crystal	symmetry	system	functional	M_tot(with vacancy) − M_tot(pristine) [μB]
tetragonal ZrTaN	P4/nmm, tetragonal	neutral point defect V_{N}	r²SCAN	0.00
tetragonal CuInSnSe4	I-4, tetragonal	neutral point defect V_{In}	r²SCAN	2.91
monoclinic Mg2Cd2TeSe3	C2, monoclinic	neutral point defect V_{Cd}	r2SCAN+rVV10	0.00
tetragonal Mg4Au3Ge	P4/mmm, tetragonal	neutral point defect V_{Mg}	r²SCAN	0.00